Computed values

Task: estimate the HSE06 result for an interfacial N dangling bond backed by three Ga, with F added, in SiO₂ on the polar faces of GaN (1.1 Å inside GaN from interface 2, SiO₂/GaN on the (000-1) N face) (remark: one site in one model; the site was built around H, so may be tight; a lower structure may be missing; the passivant doesn't stay bonded at the defect; the defect moves or rebonds away from this site; not checked against measurements).
Answer: passivation reaction energy (negative if exothermic) exchanging atoms with F2 molecules (Fermi level at mid-gap of GaN) -0.98 eV and passivation reaction energy (negative if exothermic) from HF, releasing 1/2 H2 (Fermi level at mid-gap of GaN) 1.93 eV

Q: What does PBE0-D3(BJ) on a saddle from the learned potential OrbMol-v2 give for the oxygen-transfer redox reaction NiCl₂(g) + N₂O(g) → NiOCl₂(g) + N₂(g) (remark: not checked against measurements; DFT didn't confirm this saddle; a far lower saddle may exist)?
A: The transition-state electronic energy relative to the separated reactants (triplet path) is 200.1 kJ/mol.

Q: What does r²SCAN on r²SCAN+rVV10 geometries give for a C atom (in C5H12CuNO; bonded to 3 H and C) of the adsorbed product of the step O-H* + Cu(dmap)2 → O-Cu(dmap)* + Hdmap (dmap = 1-dimethylamino-2-propoxo) on silanol-terminated SiO₂ (α-cristobalite, (101) face) with 4.9 single ≡Si–OH sites per nm² (adsorption density 0.61 nm⁻²) (remark: the product may have lower forms)?
A: The Bader charge of C (ground state) is -0.01 e, the Bader charge of C (with the core hole, counting its charge) is -1.12 e and the adsorbate's gain of Bader electrons with the core hole (which overstates the charge transfer) is 0.10.

Q: What does rev-vdW-DF2 give for the reaction SiHCl3* → SiHCl2* + Cl* on Si-terminated MnP-type RhSi(011) (axes b < a < c) precovered with 3.8 PF3 per nm² (surface cell area 1.58 nm²) (remark: this method missed its lab check on clean surfaces' barriers; the clean surface's value is doubtful; it binds differently on the clean surface)?
A: The energy of the transition state less that on the clean surface, both relative to the gas is 1.30 eV.